Calculated properties

Task: estimate the r2SCAN molecular dynamics result for the recoil ejection of HfCl(OH2) from the surface of amorphous HfO2 with 6.7 OH per nm², then modified (added HCl: 3.3 per nm²) (kick along the outward normal to the group fragment of 1 Hf, 1 Cl, 1 O and 2 H as a whole, which has 5 Hf-O bonds to the surface and whose Hf lies 2.37 Å below the highest atom, 1.19 nm² cell at 0 K, one trajectory after a recoil of 11.6 eV, the departing fragment being the kicked atoms with any ligands that hung on them, less any that have broken away) (remark: may be off, as the trajectory didn't conserve energy well; a learned potential made the glass).
Answer: μ of the departing fragment within its integration spheres at 283.3 fs 0.00 μB, μ of the departing fragment within its integration spheres at 380.8 fs 0.00 μB and μ of the departing fragment within its integration spheres at 430.3 fs 0.00 μB

Q: What does r2SCAN molecular dynamics give for the recoil ejection of SiF(OH) from the surface of reconstructed amorphous SiO2 with free OH, plus 0.7 HF per nm² (outward-normal kick to SiF(OH) (2× Si-O surface bonds, Si at −1.39 Å relative to the highest atom), 1.45 nm² cell area, 0 K, one trajectory, 18.65 eV recoil, fragment comprising the kicked atoms and ligands that remained bound to them, less any that dissociated) (remark: a learned potential made the glass)?
A: The μ of the departing fragment within its integration spheres at 7.19 fs is 0.00 μB, the μ of the departing fragment within its integration spheres at 15.5 fs is 0.00 μB, the μ of the departing fragment within its integration spheres at 23.93 fs is 0.00 μB, the μ of the departing fragment within its integration spheres at 36.54 fs is 0.00 μB, the μ of the departing fragment within its integration spheres at 61.71 fs is 0.00 μB and the μ of the departing fragment within its integration spheres at 103.71 fs is 0.00 μB.